Simulation summary

crystal, space group, theory, result
Tl3InCr2Se6, C2/m, r²SCAN+rVV10, saturation magnetization 0.24 T; spin polarization at the Fermi level 62 %
C12H10Br2FeN2O6, P21/c, r²SCAN+rVV10, saturation magnetization 0.13 T